Computed values

We ran PBEsol on Sn substituting for P (site 3 of 5) in In6Al2P5As3 (P1) (1 in 10) and found that its substitution energy is 1.49 eV.

When chlorine substituting for bromine in VBr2I (Cmcm) (1-in-16 replacement) is calculated with LDA, the density of states within about 0.4 eV of the Fermi level is 0.675 states/eV per atom, the spin polarisation near the Fermi level is 85.49 %, the net spin moment of the cell is 15.98 μB and the largest spin moment on one atom is 2.077 μB.

We ran r2SCAN on zirconium substituting for titanium in Cs2Ag2TiS4 (P42/mcm) (1-in-4 replacement) and found that its lattice constant a is 6.084 Å, its lattice constant c is 13.85 Å, its mean distance from the doped site to its 4 nearest neighbours is 2.422 Å and its change in volume per atom is 1.216 %.

When a (110) slab of ZrPdNiSn (F-43m) (4.5 Å thick) is calculated with HSE06 (remark: doubtful: it includes the strain energy of another functional's geometry), the surface energy is 1.50 J/m².

When a neutral hydrogen interstitial in HfTi4Se8Te2 (P-3m1) (45 atoms/cell) is calculated with rVV10, the density of states within about 0.4 eV of the Fermi level is 0.486 states/eV per atom.

We ran r2SCAN+D3(BJ) on In3GaSe2S2 (Cm) (remark: doubtful) and found that its lattice constant c is 9.573 Å.

We ran optB88-vdW on a (11-20) slab of PtCu4Ga (P-3m1) (6.2 Å thick) and found that its work function is 4.94 eV.

We ran BLYP+D3 on HgZnSe2 (Pna21) (remark: doubtful: the gap is so narrow that the bands may be inverted) and found that its mean electron effective mass is 0.02 electron masses.

We ran PBEsol on a neutral barium-site vacancy in Ba2PdSe (R-3m) (28-atom supercell, referenced to the pure elements) and found that its formation energy is 4.99 eV.

We ran mBEEF on a neutral cadmium-site vacancy (site 2 of 2) in Cd2HgS3 (P63mc) (36 atoms/cell) (remark: doubtful: the moment doesn't fit the electron count, so bands are partly filled on this k-mesh) and found that its net spin moment of the cell is 1.219 μB and its largest spin moment on one atom is 0.159 μB.

We ran LDA on a neutral native chromium interstitial in W2CrS4Se2 (P3m1) (36 atoms/cell) (remark: doubtful: the moment doesn't fit the electron count, so bands are partly filled on this k-mesh) and found that its net spin moment of the cell is 5.125 μB and its largest spin moment on one atom is 3.737 μB.

We ran r2SCAN on nickel substituting for palladium in K2PdF6 (P-3m1) (1-in-6 replacement) and found that its lattice constant a is 5.680 Å, its lattice constant c is 4.620 Å, its mean distance from the doped site to its 6 nearest neighbours is 1.782 Å and its change in volume per atom is -0.907 %.

When Cs3RbPd2Se4 (Cm) is calculated with PBEsol, the hole mass (harmonic mean over directions) is 1.055 m_e, the shear modulus (Hill average) is 11.65 GPa, the Young's modulus (Hill average) is 30.82 GPa, the highest zone-centre vibration of the computed cell is 233.7 cm⁻¹, the energy of mixing from Rb2PdSe2 and Cs2PdSe2 in the Immm structure is 3.241 meV/atom and the Poisson's ratio (Hill average) is 0.322.

When nickel substituting for bismuth in tetragonal scheelite BiVO4 (1-in-4 replacement) is calculated with PBEsol, the substitution energy is 4.25 eV.

We ran r2SCAN on Sn substituting for Ga in Ti2ZnGa (P4/mmm) (1 in 8) and found that its lattice constant a is 3.997 Å, its lattice constant c is 3.888 Å, its mean distance from the doped site to its 12 nearest neighbours is 2.852 Å and its change in volume per atom is 1.447 %.

When gold substituting for zinc in Ag2ZnSiO4 (Pc) (1-in-4 replacement) is calculated with HSE06, the substitution energy is 4.83 eV.

We ran WC on Ni3Ag7Cu2Sn4 (Pm) and found that its density of states within about 0.4 eV of the Fermi level is 0.441 states/eV per atom.

We ran BLYP on a (001) slab of LaRuSn (C2/m) (9.9 Å thick) and found that its density of states within about 0.2 eV of the Fermi level is 0.442 states/eV per atom.

We ran r2SCAN+SOC on a neutral tin-site vacancy in IrSn4 (C2/m) (30 atoms/cell) and found that its density of states within about 0.4 eV of the Fermi level is 0.391 states/eV per atom.

We ran PET-MAD-S 1.6 (machine-learned potential) on MgLa2Pt2Al3 (Cm) and found that its volume is 21.8 Å³ per atom.

We ran PET-OMAD-S (machine-learned potential) on Hf4GaAsN2 (P-6m2) (remark: without LO-TO splitting) and found that its highest zone-center phonon frequency is 502 cm⁻¹.

When bismuth substituting for lead in MgPbSn2Te4 (P2/m) (1-in-4 replacement) is calculated with r2SCAN (remark: doubtful), the substitution energy is 1.01 eV.

We ran r2SCAN+SOC on a neutral native gallium interstitial in InGa5Al2Sb8 (P1) (32-atom supercell, referenced to the pure elements) (remark: doubtful: it includes the strain energy of another functional's geometry) and found that its formation energy is 1.74 eV.

When Au8Ga2Sb (C2/m) is calculated with PBEsol, the shortest distance between two atoms is 2.608 Å.

When Ru2Co3Al5 (P4/mmm) is calculated with GAM, the density of states within about 0.4 eV of the Fermi level is 0.605 states/eV per atom.

We ran v2-sregTM on Zr5Si3N (P63/mcm) and found that its density of states within about 0.4 eV of the Fermi level is 0.439 states/eV per atom.

When cadmium substituting for silver in CaMgAgGa (F-43m) (1-in-8 replacement) is calculated with r2SCAN, the lattice constant a is 6.986 Å, the mean distance from the doped site to its 8 nearest neighbours is 3.065 Å and the change in volume per atom is 0.645 %.

When a neutral carbon interstitial in YNi2Ga (P63/mmc) (32 atoms/cell) is calculated with r2SCAN, the density of states within about 0.4 eV of the Fermi level is 0.580 states/eV per atom.

We ran PBEsol on NaLiRu2O6 (C2) and found that its volume is 11.1 Å³ per atom.

In the lab, PdNiF6 (R-3) shows a = 4.93, c = 13.7 Å (LiSbF6 type). When PdNiF6 (R-3) is calculated with r2SCAN, the lattice constant a is 4.887 Å and the lattice constant c is 13.50 Å.

When Ti5Ge (Cmmm) is calculated with SCAN+rVV10, the density of states within about 0.4 eV of the Fermi level is 1.165 states/eV per atom.

We ran LDA on zinc substituting for germanium (next to 4 Ni, 4 Pd and 1 Ti) in TiPdNi2Ge2 (P4mm) (1-in-8 replacement) (remark: doubtful: it includes the strain energy of another functional's geometry) and found that its substitution energy is 0.69 eV.